Computed values

DFT-PBEsol gives Fe2SeTe (Pmmn) a length of lattice vector a of 3.886 Å, a b of 4.941 Å, a length of lattice vector c of 6.685 Å, a density of 8.234 g cm⁻³, an average nearest-neighbor distance of 2.485 Å and a shortest interatomic distance of 2.442 Å. DFT-PBEsol gives Hg2SSe (#31) a length of lattice vector a of 4.246 Å, a b of 7.382 Å, a length of lattice vector c of 6.948 Å, a density of 7.811 g cm⁻³, an average nearest-neighbor distance of 2.572 Å and an average distance d_avg from Se to the 4 nearest atoms of 2.654 Å. DFT-PBEsol predicts that WTaCN (#25) has a length of lattice vector a of 2.847 Å, a b of 2.921 Å and a length of lattice vector c of 5.051 Å. DFT-PBE predicts that antimony substituting for silicon (site 2 of 7) in SnSi7Ge8 (#1) (1 in every 14 substituted) has a length of lattice vector a of 4.058 Å, a b of 6.962 Å, a length of lattice vector c of 14.05 Å, an average of the 4 shortest interatomic distances from the doping site of 2.684 Å and a change in average atomic volume of 2.430 %. DFT-r2SCAN gives Cd4BeSe2Te3 (#8) a length of lattice vector a of 22.74 Å, a b of 4.370 Å, a length of lattice vector c of 6.232 Å, a density of 5.568 g cm⁻³, an average nearest-neighbor distance of 2.574 Å and a β (conventional cell) of 105.7 degrees. DFT (LDA) gives Cd substituting for In (site 1 of 2) in In2Al2AsSb3 (R3m) (1 in 8) a length of lattice vector a of 4.341 Å, a length of lattice vector c of 43.18 Å, an average of the 4 shortest interatomic distances from the doping site of 2.703 Å and a change in average atomic volume of -0.537 %. DFT-PBEsol predicts that Mg2Sn3O8 (C2/m) has a length of lattice vector a of 10.04 Å, a b of 6.140 Å, a length of lattice vector c of 5.367 Å, a density of 5.440 g cm⁻³, an average nearest-neighbor distance of 2.043 Å and a β (conventional cell) of 100.6 degrees. DFT-PBEsol gives In4NSb3 (P-4m2) a length of lattice vector a of 4.332 Å and a length of lattice vector c of 12.22 Å. DFT-PBE predicts that O substituting for N in MoN (P63/mmc) (6.25% O) has a length of lattice vector a of 2.858 Å, a length of lattice vector c of 11.44 Å, an average of the 6 shortest interatomic distances from the doping site of 2.237 Å and a change in average atomic volume of 0.387 %. PBE+D3(BJ) predicts that Bi2Sb2Se3Te3 (C2/m) has a length of lattice vector a of 19.49 Å, a b of 4.209 Å, a length of lattice vector c of 7.294 Å, a density of 7.165 g cm⁻³, an average nearest-neighbor distance of 2.901 Å and a β (conventional cell) of 97.06 degrees. PBE+D3(BJ) predicts that germanium substituting for phosphorus (site 3 of 3) in Ga3P3H2 (#160) (1 in every 12 substituted) has a length of lattice vector a of 3.863 Å, a length of lattice vector c of 32.58 Å, a mean distance between the dopant and the closest atom of 1.542 Å and a change in average atomic volume of 1.643 %. DFT-PBEsol predicts that carbon substituting for nitrogen in In3AlNSb3 (#160) ((0001) biaxial strain ε_∥ = +1.2% (ordered-cell indexing), 1 of 4 sublattice sites) has a length of lattice vector a of 8.587 Å, a length of lattice vector c of 10.32 Å, a mean distance between the dopant and the closest atom of 1.995 Å and a change in average atomic volume of 0.106 %. DFT-PBEsol predicts that the bismuth manganese iron oxide Bi2MnFeO6 (#146) has a length of lattice vector a of 5.492 Å, a length of lattice vector c of 13.41 Å, a density of 8.882 g cm⁻³, an average nearest-neighbor distance of 2.021 Å and an average distance d_avg from Bi to the 6 nearest atoms of 2.402 Å. DFT-PBE gives La2Na2Sb2O (#44) a length of lattice vector a of 4.687 Å, a b of 4.779 Å, a length of lattice vector c of 17.16 Å, a density of 5.038 g cm⁻³, an average nearest-neighbor distance of 2.722 Å and a shortest interatomic distance of 2.356 Å. DFT-r2SCAN predicts that In substituting for Pb in Ag5Pb2O6 (P-31m) (16.7% In) has a length of lattice vector a of 5.923 Å, a length of lattice vector c of 6.441 Å, an average of the 6 shortest interatomic distances from the doping site of 2.194 Å and a change in average atomic volume of -1.582 %. In experiments on LuTaO4 (phase not stated), the density is 9.75 g/cm³. DFT-r2SCAN gives lutetium tantalate (#65) a length of lattice vector a of 6.858 Å, a b of 7.041 Å, a length of lattice vector c of 3.198 Å, a density of 9.031 g cm⁻³, an average nearest-neighbor distance of 2.018 Å and an average distance d_avg from Ta to the 6 nearest atoms of 2.011 Å. DFT (LDA) predicts that Fe substituting for Pt in Mg2PtSi (P63/mmc) (1 in 8) has a length of lattice vector a of 4.212 Å, a length of lattice vector c of 8.444 Å, an average of the 3 shortest interatomic distances from the doping site of 2.276 Å and a change in average atomic volume of -0.988 %. Experiment gives YNbO4 (C2/c) a density of 5.52 g/cm³. DFT-PBEsol gives yttrium niobate (#13) a length of lattice vector a of 5.074 Å, a b of 5.380 Å, a length of lattice vector c of 5.272 Å, a density of 5.704 g cm⁻³, an average nearest-neighbor distance of 1.958 Å and a β (conventional cell) of 96.00 degrees. Measurements on Bi2Te2S (R-3m) find a = 4.238, c = 29.589 Å (tetradymite) and a density of 7.3 g/cm³ (tetradymite). PBE+D3(BJ) predicts that Bi2Te2S (#166) has a length of lattice vector a of 4.247 Å, a length of lattice vector c of 29.39 Å, a density of 7.653 g cm⁻³, an average nearest-neighbor distance of 3.010 Å and a mean interlayer distance of 9.797 Å. DFT-PBEsol predicts that Nb substituting for W (6-fold site) in CdZnW2O8 (P2) (1 in 4) has a length of lattice vector a of 4.825 Å, a b of 5.845 Å, a length of lattice vector c of 5.027 Å, an average of the 6 shortest interatomic distances from the doping site of 2.004 Å and a change in average atomic volume of 0.222 %. DFT-r2SCAN gives chlorine substituting for oxygen (site 4 of 4) in disodium hydrogen phosphate (#4) (1 in every 16 substituted) a length of lattice vector a of 5.900 Å, a b of 6.772 Å, a length of lattice vector c of 5.347 Å and a change in average atomic volume of 7.725 %. DFT-PBEsol predicts that Al substituting for Ni in Co2NiSi6 (P-3m1) (1 in 4) has a length of lattice vector a of 3.798 Å, a length of lattice vector c of 9.313 Å, an average of the 8 shortest interatomic distances from the doping site of 2.488 Å and a change in average atomic volume of 2.575 %. PBE+D3(BJ) gives the hafnium tin platinum sulfide Hf2SnPtS8 (#10) a length of lattice vector a of 6.233 Å, a b of 3.605 Å, a length of lattice vector c of 11.21 Å and a β (conventional cell) of 90.15 degrees. In the lab, Ti2Cu (I4/mmm) shows a = 2.943 Å (MoSi2 type). DFT-r2SCAN gives intermetallic Ti2Cu (#139) a length of lattice vector a of 2.926 Å and a length of lattice vector c of 10.68 Å. DFT-r2SCAN predicts that Zn6S2Se3Te (P3m1) has a length of lattice vector a of 3.994 Å and a length of lattice vector c of 19.61 Å. DFT-PBEsol gives the titanium iridium silicide TiIrSi2 (#26) a length of lattice vector a of 3.824 Å, a b of 4.642 Å, a length of lattice vector c of 6.282 Å, a density of 8.824 g cm⁻³, an average nearest-neighbor distance of 2.393 Å and a shortest interatomic distance of 2.388 Å. DFT (LDA) gives MgZn2O3 (P3m1) a length of lattice vector a of 3.194 Å and a length of lattice vector c of 7.774 Å. DFT (LDA) predicts that In substituting for Pd (next to 6 Pd and 6 Pt) in Pt5Pd3 (P2/m) (16.7% In) has a length of lattice vector a of 5.517 Å, a b of 2.738 Å, a length of lattice vector c of 7.851 Å, an average of the 12 shortest interatomic distances from the doping site of 2.764 Å and a change in average atomic volume of 1.721 %. DFT-PBEsol gives Co5Ru2Ge2Si2 (#156) a length of lattice vector a of 3.941 Å, a length of lattice vector c of 10.14 Å, a density of 8.496 g cm⁻³, an average nearest-neighbor distance of 2.313 Å and an average distance d_avg from Co to the 11 nearest atoms of 2.540 Å. DFT-PBEsol predicts that germanium substituting for aluminum (site 4 of 5) in intermetallic TiMoAl10 (#149) (1 in every 30 substituted) has a length of lattice vector a of 4.910 Å, a length of lattice vector c of 8.963 Å, an average of the 12 shortest interatomic distances from the doping site of 2.808 Å and a change in average atomic volume of 0.014 %. DFT-PBE predicts that Ga6PAs2Sb3 (#6) has a length of lattice vector a of 5.920 Å, a b of 4.204 Å, a length of lattice vector c of 12.64 Å, a density of 5.090 g cm⁻³, an average nearest-neighbor distance of 2.512 Å and a β (conventional cell) of 90.03 degrees. rVV10 gives B2CTe (R3m) a length of lattice vector a of 3.115 Å, a length of lattice vector c of 18.68 Å, a density of 5.118 g cm⁻³, an average nearest-neighbor distance of 1.804 Å and a mean interlayer distance of 6.225 Å.